Simulation summary

HfO2 (001) facet (monoclinic, aminated, bridging NH2 density 3.8 nm⁻², bridging OH density 3.8 nm⁻²) after an areal HF uptake of 7.6 nm⁻², 1.05 nm² cell
functional: r²SCAN+rVV10
remark: a rebuilt layer, which a real surface needn't reach; the starting surface has a lower form
mean QTAIM (Bader) atomic charge in the starting surface, surface Hf subsequently bonded to 1 added F: 2.70 e
average Bader charge on surface Hf atoms with 1 added F, after surface modification: 2.75 e
pre-modification average Hf–O back-bond distance (bonds that remain unbroken) at surface Hf sites that bind 1 added F: 2.155 Å
average length of the unbroken Hf–O back bonds after surface modification, for surface Hf atoms with 1 added F attached: 2.119 Å